Simulation summary

According to LDA, NiSi2P3 [Imm2] has a density of states within about 0.2 eV of the Fermi level of 0.231 states/eV per atom. According to PBEsol, La2NiAl4Ge2 [I4/mmm] (-1.2% biaxial strain in the (100) plane) has a density of states within about 0.2 eV of the Fermi level of 0.498 states/eV per atom, an energy relative to the unstrained cell of 3.231 meV/atom and a mean in-plane stress, positive in tension of -2.253 GPa. According to PBEsol, Zr3VCN3 [P4/mmm] (on the lattice of Zr3HfCN3) has a density of states within about 0.2 eV of the Fermi level of 0.501 states/eV per atom, a spin polarisation near the Fermi level of 37.11 % and a largest spin moment on one atom of 1.198 μB. According to vdW-DF3-opt2, Te [Pm-3m] has a density of states within about 0.2 eV of the Fermi level of 0.560 states/eV per atom and a mean Fermi velocity of 15.90 10⁵ m/s. At the PBEsol level, Y2Au3Si [Pmm2] shows a density of states within about 0.2 eV of the Fermi level of 0.459 states/eV per atom. At the PBEsol level, AgNi3Al4 [P4/mmm] shows a density of states within about 0.2 eV of the Fermi level of 0.334 states/eV per atom, a shear modulus (Hill average) of 64.69 GPa, a Young's modulus (Hill average) of 170.6 GPa, an elastic constant C11 of 196.0 GPa, an elastic constant C12 of 136.4 GPa and an elastic constant C13 of 135.9 GPa. According to TASK, Mo5Al2C2N [R-3m] (at 15 GPa) has a density of states within about 0.2 eV of the Fermi level of 0.783 states/eV per atom. According to PBEsol, Fe3Se2 [Cmcm] has a density of states within about 0.2 eV of the Fermi level of 1.159 states/eV per atom, a spin polarisation near the Fermi level of -23.64 % and a largest spin moment on one atom of 1.672 μB. According to r2SCAN+rVV10, WTiS2Se2 [P-6m2] ((0001) plane strained biaxially by +2.4%, remaining dimensions unchanged) (remark: doubtful: the average over energy may be far from the value at the Fermi level itself, and can even change the other way) has a density of states within about 0.2 eV of the Fermi level of 0.504 states/eV per atom. According to r2SCAN+D3(BJ), PdNb2Se6 [C2/m] ((100) plane strained biaxially by +1.5%, remaining dimensions unchanged) has a density of states within about 0.2 eV of the Fermi level of 0.545 states/eV per atom, an energy relative to the unstrained cell of 3.297 meV/atom and a mean in-plane stress, positive in tension of 1.669 GPa. According to optB88-vdW, TiSeTe [P21/m] has a density of states within about 0.2 eV of the Fermi level of 0.379 states/eV per atom. According to r2SCAN, Ta2Nb3Au [Cmmm] has a density of states within about 0.2 eV of the Fermi level of 0.926 states/eV per atom, a shear modulus (Hill average) of 61.40 GPa, a Young's modulus (Hill average) of 166.5 GPa, a Poisson's ratio (Hill average) of 0.356, a longitudinal speed of sound in a polycrystal of 4.588 km/s and a transverse speed of sound in a polycrystal of 2.171 km/s. According to HISS, Hf2ZrCo [Cmc21] (uniaxial strain ∥ [100]: -0.8%) has a density of states within about 0.2 eV of the Fermi level of 0.682 states/eV per atom, an energy relative to the unstrained cell of 0.907 meV/atom and a uniaxial stress, positive in tension of -1.921 GPa. According to vdW-DF-cx, Sc4CoNi3 [Pmm2] has a density of states within about 0.2 eV of the Fermi level of 0.809 states/eV per atom. According to optB88-vdW, LuWF6 [Fm-3m] has a density of states within about 0.2 eV of the Fermi level of 1.690 states/eV per atom, a shear modulus (Hill average) of 25.52 GPa, a Young's modulus (Hill average) of 70.18 GPa, an elastic constant C11 of 252.9 GPa, an elastic constant C12 of 14.23 GPa and an elastic constant C44 of 1.46 GPa. At the PBEsol level, U3RuRh2Sn3 [P-6] (biaxially strained by +1% in the (0001) plane) shows a density of states within about 0.2 eV of the Fermi level of 1.891 states/eV per atom, a spin polarisation near the Fermi level of 87.38 %, a largest spin moment on one atom of 1.844 μB, an energy relative to the unstrained cell of 2.046 meV/atom and a mean in-plane stress, positive in tension of 1.523 GPa.